Relaxed structures from a DFT study of these cases:
- a layer of atomic O on the Pd(111) surface; 10.1 O atoms/nm²
- subsurface interstitial O under the Pd(111) surface
- inward diffusion of O at the Pd(111) surface
- outward diffusion of O at the Pd(111) surface
- the transition state for diffusion of O into the Pd(111) surface

They can include metastable forms, forms that only their symmetry keeps from distorting, and reference structures, such as a clean host or a free molecule. Many lattices were held, and may come from another functional. Learned potentials proposed many of the starting structures, and made any amorphous part.

A slab (6 O and 54 Pd atoms), relaxed in rev-vdW-DF2 with the first 18 atoms held:
60
Lattice="8.2915 0 0 -4.1457 7.1806 0 0 0 24.8" pbc="T T F"
Pd 0 1.596 5.5
Pd 2.764 1.596 5.5
Pd 5.528 1.596 5.5
Pd -1.382 3.989 5.5
Pd 1.382 3.989 5.5
Pd 4.146 3.989 5.5
Pd -2.764 6.383 5.5
Pd 0 6.383 5.5
Pd 2.764 6.383 5.5
Pd 1.382 0.798 7.757
Pd 4.146 0.798 7.757
Pd 6.91 0.798 7.757
Pd 0 3.191 7.757
Pd 2.764 3.191 7.757
Pd 5.528 3.191 7.757
Pd -1.382 5.585 7.757
Pd 1.382 5.585 7.757
Pd 4.146 5.585 7.757
Pd 5.53 0.001 10.006
Pd -1.383 2.398 10.003
Pd 1.381 2.394 9.999
Pd 4.143 2.395 9.998
Pd -2.76 4.784 10.007
Pd -0.001 4.787 10.014
Pd 2.765 4.79 10.003
Pd -1.381 7.18 10.003
Pd 4.144 7.177 9.997
Pd -0.007 1.599 12.249
Pd 2.77 1.595 12.252
Pd 5.522 1.586 12.258
Pd -1.371 3.983 12.283
Pd 1.384 3.986 12.269
Pd 4.147 3.982 12.258
Pd -2.762 6.378 12.258
Pd -0.002 6.38 12.279
Pd 2.756 6.379 12.267
Pd 1.383 0.717 14.464
Pd 6.886 0.78 14.534
Pd 2.847 3.22 14.533
Pd 5.525 3.159 14.5
Pd -1.386 5.569 14.543
Pd 4.126 5.567 14.491
Pd 4.136 0.784 14.569
Pd -0.047 3.225 14.588
Pd 1.38 5.595 14.568
O 1.431 2.355 15.644
Pd 8.234 0.004 16.718
Pd -2.743 4.797 16.7
Pd -1.318 2.451 16.791
Pd -0.081 4.787 16.834
Pd 5.555 0.005 16.863
Pd 2.655 0.055 16.857
Pd 2.734 4.844 16.882
Pd 4.091 2.403 16.975
O 5.656 1.64 18.013
O 4.218 4.134 17.994
O -0.062 6.434 17.988
Pd 1.222 2.147 18.115
O 1.3 4.05 18.077
O 1.176 0.221 18.265
